Calculated properties

We ran HSE06 on a V<sub>In</sub><sup>0</sup> center (10-fold site) in Bi1 In10 Sn4 [I4/m] (30-atom cell) (remark: doubtful) and found that its DOS near E<sub>F</sub> (about ±0.4 eV) is 0.331 states/eV per atom.
When Co substituting for Ir in Cr3Ir [Pm-3n] (25% Co) is calculated with HSE06, the DOS near E<sub>F</sub> (about ±0.4 eV) is 0.813 states/eV per atom.
When Pd3 Pu2 Zn1 [R-3m] is calculated with r²SCAN, the DOS near E<sub>F</sub> (about ±0.4 eV) is 1.202 states/eV per atom, the spin polarization around the Fermi energy is 72.44 % and the largest local magnetic moment (spin contribution) is 5.499 μ_B.
When Mn8P2Sb5As [Cm] is calculated with PBEsol, the DOS near E<sub>F</sub> (about ±0.4 eV) is 0.670 states/eV per atom, the spin polarization around the Fermi energy is -33.22 %, the largest local magnetic moment (spin contribution) is 2.207 μ_B and the formation energy referenced to the Pm phases of Mn<sub>4</sub>PAs<sub>3</sub> and Mn<sub>4</sub>PSb<sub>3</sub> is 27.64 meV/atom.
When Hf3 N1 Zn3 [Fd-3m] is calculated with TM, the DOS near E<sub>F</sub> (about ±0.4 eV) is 0.583 states/eV per atom.
We ran r²SCAN on Y substituting for V (12-fold site) in V3B2 [P4/mbm] (1 in 18) and found that its DOS near E<sub>F</sub> (about ±0.4 eV) is 0.461 states/eV per atom.
When a V<sub>Se</sub><sup>0</sup> center in B1 Nb1 Se1 [R-3m] (24-atom cell) is calculated with LAK, the DOS near E<sub>F</sub> (about ±0.4 eV) is 0.233 states/eV per atom.
When a V<sub>Ga</sub><sup>0</sup> center (site 3 of 5) in Ga5 In1 N5 Sb1 [P3m1] (36-atom cell) is calculated with PBEsol, the DOS near E<sub>F</sub> (about ±0.4 eV) is 0.281 states/eV per atom.
We ran r²SCAN on Zr4CoGa [P4/mcc] and found that its DOS near E<sub>F</sub> (about ±0.4 eV) is 1.189 states/eV per atom.
When MgPtTe [F-43m] is calculated with mTASK, the DOS near E<sub>F</sub> (about ±0.4 eV) is 0.111 states/eV per atom.
When a v<sub>V</sub><sup>0</sup> center (8-fold site) in Ni1 V8 [I4/mmm] (27-atom cell) is calculated with HSE06, the DOS near E<sub>F</sub> (about ±0.4 eV) is 0.818 states/eV per atom.
When a Pt<sub>Rh</sub> center in Rh2 Sc1 Si2 [I4/mmm] (1 in 10) is calculated with r²SCAN, the DOS near E<sub>F</sub> (about ±0.4 eV) is 0.414 states/eV per atom.